Simulation summary

| Crystal | Case | Functional | Remark | ⁷¹Ga QCC (C_Q) [MHz] |
|---|---|---|---|---|
| a-InGaZnO₄ (cooling rate 3 K/ps) | Ga atom (bonded to 4 O at 1.79 to 1.91 Å), defect-free, quenched sample 2 | HSE06 on r²SCAN geometries | such values missed their lab check; a learned potential made the glass; the sign means little, as η is near 1 | 12.7 |